At the r2SCAN meta-GGA level, HO2RaV [Cmcm] (bands: r2scan) shows a frontier d-band width W of 3.41 eV, a magnitude of the largest tight-binding hopping matrix element of the frontier d bands of 0.783 eV and an on-site energy spread within the frontier d manifold of 0.77 eV.
According to r2SCAN meta-GGA, BaO4Ru [I4_1/a] (bands: r2scan) has a frontier d-band width W of 0.62 eV, a magnitude of the largest tight-binding hopping matrix element of the frontier d bands of 0.057 eV and an on-site energy spread within the frontier d manifold of 0.07 eV.
At the DFT (PBEsol) level, MnO5Sr4 [R-3m] (bands: pbesol) shows a frontier d-band width W of 2.38 eV, a magnitude of the largest tight-binding hopping matrix element of the frontier d bands of 0.323 eV and an on-site energy spread within the frontier d manifold of 0.79 eV.
At the r2SCAN meta-GGA level, F2NeOV [P4mm] (bands: r2scan) shows a frontier d-band width W of 5.46 eV, a magnitude of the largest tight-binding hopping matrix element of the frontier d bands of 0.551 eV and an on-site energy spread within the frontier d manifold of 3.12 eV.
According to r2SCAN meta-GGA, Cr2O5 [Pmmn] (bands: r2scan) has a frontier d-band width W of 1.67 eV, a magnitude of the largest tight-binding hopping matrix element of the frontier d bands of 0.487 eV, a dimensionality of the network of ions linked by large transfer integrals of 0.00 and an on-site energy spread within the frontier d manifold of 0.00 eV.
At the DFT (PBEsol) level, CrCl2F [Immm] shows a frontier d-band width W of 1.26 eV, a magnitude of the largest tight-binding hopping matrix element of the frontier d bands of 0.168 eV and an on-site energy spread within the frontier d manifold of 0.19 eV.
At the r2SCAN meta-GGA level, Cl2MoPo [C2/m] (bands: r2scan) shows a frontier d-band width W of 1.37 eV, a magnitude of the largest tight-binding hopping matrix element of the frontier d bands of 0.196 eV, a dimensionality of the network of ions linked by large transfer integrals of 3 and an on-site energy spread within the frontier d manifold of 0.18 eV.
According to r2SCAN meta-GGA, CoF3 [C2/c] (bands: r2scan) has a frontier d-band width W of 4.36 eV, a magnitude of the largest tight-binding hopping matrix element of the frontier d bands of 0.426 eV and an on-site energy spread within the frontier d manifold of 2.68 eV.